Calculated properties

Calculations on a film with its surfaces parallel to the (010) planes of Ag2InSn (about 10 Å thick (on the ordered crystal's own axes), with Au for the outermost In) with r²SCAN yield a work function Φ of 4.41 eV.

In the lab, Ni (phase not stated) shows a work function of 5.15 eV (clean surface in vacuum). Calculations on a (0001) slab of hcp nickel (15.9 Å film) with GGA-PBE yield a work function Φ of 5.15 eV.

With GGA-PBE, we obtain for a (010) slab of TiVCo2Si2 (No. 11) (5.4 Å film) a work function Φ of 4.73 eV.

Calculations on a (110) film of Cu (about 9 Å thick) with GGA-PBEsol yield a work function Φ of 4.48 eV.

Experiment gives In (I4/mmm) a work function of 4.1 eV. With GGA-PBE, we obtain for a (110) slab of face-centered tetragonal indium (12.2 Å film) a work function Φ of 3.87 eV.

Calculations on the (10-10) surface of CoNi2Al3 (P-3m1) (17.5 Å film) with GGA-PBE yield a work function Φ of 4.22 eV.

With GGA-PBEsol, we obtain for a (010) slab of C54 titanium digermanide (10.7 Å film) a work function Φ of 4.62 eV.

With PBE+D3(BJ), we obtain for a two-dimensional crystal of NbWS2Se2 (No. 8) (2 layers) (remark: doubtful) a work function Φ of 5.38 eV.

With GGA-PBE, we obtain for the (100) surface of LaPdGa3 (I-4m2) (6.3 Å film) a work function Φ of 3.40 eV.

With GGA-PBEsol, we obtain for the (11-20) surface of PtCuGaAs (P3m1) (3.8 Å film) a work function Φ of 4.56 eV.

Calculations on a (010) slab of TiRuO4 (No. 65) (13.3 Å film) with HSE (remark: doubtful: this k-mesh is coarse for a metal) yield a work function Φ of 6.25 eV.

Calculations on a (10-10) slab of NiAs-type SnCu (7.3 Å film) with LDA yield a work function Φ of 4.33 eV.

With GGA-PBEsol, we obtain for a two-dimensional crystal of Pb3Si2C3 (remark: doubtful) a work function Φ of 4.21 eV.

With PBE+D3(BJ), we obtain for a sheet of ReSSe (P-3m1) (2 layers) a work function Φ of 4.18 eV.

With LDA, we obtain for a sheet of TiS2 (P-3m1) (2 layers) a work function Φ of 6.06 eV.

With RPBE, we obtain for a (100) slab of FeCoNi (No. 44) (3.7 Å film) a work function Φ of 3.79 eV.